1. a-InGaZnO4 (low density, 4.75 g/cc), O atom (neighbours Ga at 1.84 Å (which has 3 O), In at 2.12 Å (5 O), In at 2.13 Å (6 O); 2.94 Å from the defect) at an O vacancy (charge 0; the missing O was bonded to 2 Ga and 1 Zn; nearest metals Zn at 1.3 Å, Ga at 1.6 Å, Ga at 1.7 Å, Ga at 3.5 Å and In at 3.8 Å): HSE06 on r2SCAN geometries (remark: such values missed their lab check; a learned potential made the glass) quadrupole coupling C_Q of ¹⁷O 5.18 MHz, field-gradient asymmetry η 0.44
2. SiH4 adsorbed on α-cristobalite SiO2(101) with 2.4 OSiMe3 and 2.4 OH per nm², coverage 0.61 per nm², intact: RPA@PBEsol//r2SCAN+rVV10 (remark: not checked against measurements; one of several forms of this termination) adsorption energy (negative if bound) -0.17 eV